- h-BN (P63/mmc), B on N's site next to C on N's site, at the measured lattice, charge 0, spin 1/2, about C1 symmetry, nucleus: B with 2 N at 1.45 to 1.48 Å and 1 C at 1.61 Å, 3.36 Å from the atom with the most spin: r2SCAN on HSE06 geometries (remark: in a test radical the isotropic part was over 25% off the all-electron value) isotropic ¹¹B hyperfine coupling constant 33.6 MHz, b(¹¹B) (A∥ = a + 2b) 3.95 MHz